Compound	Case	Method	Remark	Zinc 2p3/2 core-electron binding energy shift (ΔCEBE) from the same level in the substrate [eV]
hydroxylated (0001) slab of wurtzite ZnO (bridging OH: 5.6 nm⁻²)	surface Zn atom (bonded to 3 O, and to N of the adsorbate; 1.1 Å below the adsorbate-free surface's top heavy atom) beside the adsorbed product of the step O-Sn(NMe2)3* + H2O → O-Sn(NMe2)2(OH)* + HNMe2 (earlier: Sn(NMe2)4 binds at O-H and loses NMe2 as HNMe2), at a coverage of 0.92/nm²	PBEsol ΔSCF on r2SCAN+rVV10 geometries	its lab check passed, but had no case like this; the slab has an unscreened polarization field; the slab's own field lowers the top's lines by roughly 0.2 eV against the substrate's; the product may have lower forms	0.21